monoclinic HfO2 (space group P21/c), N on O's site next to interstitial H, on the O site with 3 Hf neighbours at a mean 2.08 Å, net spin 1 μB at charge +1 and 0 μB at charge 0 by r2SCAN (remark: one charge is never the lowest (negative U); such values missed their lab check) => effective phonon energy at charge +1, +1/0 configuration coordinate 29 meV, lattice relaxation energy in charge state 0, starting from the relaxed structure of charge state +1 1.23 eV, S (q = 0, from the q = +1 geometry) 30, effective phonon energy at charge 0, +1/0 configuration coordinate 35 meV, spectral width of the emission at T = 0 K (e⁻ capture, initial q = +1) 0.56 eV